Computed values

When SnPb5S5Te in P3m1 (under biaxial strain of -0.5% in the (0001) plane) is calculated with r2SCAN+rVV10, the strain perpendicular to the (0001) plane is 0.541 %.
We ran PBEsol on Al2TaC2 in P63/mmc and found that its ΔE_f is -0.20 eV atom⁻¹.
We ran HSE06 on CrPbF6 in I4/m and found that its total magnetic moment per atom is 0.25 Bohr magnetons per atom.
When Al4Cu2Rh in Cmmm (under biaxial strain of +1% in the (001) plane) is calculated with r2SCAN, the unit-cell parameter a is 6.139 Å, the b lattice parameter is 8.174 Å, the c-axis lattice parameter is 4.021 Å, the density is 5.561 g/cm3, the mean nearest-neighbour (NN) spacing is 2.540 Å and the smallest first-neighbour distance of copper is 2.531 Å.